Computed values

formula	case	functional	remark	formation energy at the Fermi energy of the electrode, using the O2 molecule as the chemical potential reference [eV]	energy change on transferring O from this site to an interstitial site within the gate metal (negative if favorable) [eV]	ΔE_seg of O from this site to the nearer interface (negative = favourable) [eV]
O vacancy in a stack of amorphous SiO2 sandwiched between W(110) electrodes, with an excess of 1.8 O per nm²	in a-SiO2, 7.5 Å from the outermost atomic plane of the electrode at interface 1, coordinated by 2 Si, 8.8×10¹³ cm⁻²	LAK	one site in one model; includes a wider rearrangement of the stack; not checked against measurements	5.66	6.37	1.54